Calculated properties

Ga5AlP6 (space group P3m1, no. 156), In substituting for Ga (In_Ga) (site 3 of 5), on 1 of 15 sublattice sites by PBEsol -> a 3.852 Å, lattice parameter c 19.05 Å, avg. dopant–NN distance (4 neighbors) 2.507 Å, volume change per atom 1.343 %
CdInAlO4 (space group R3m, no. 160) by PBEsol -> a 3.321 Å, lattice parameter c 27.00 Å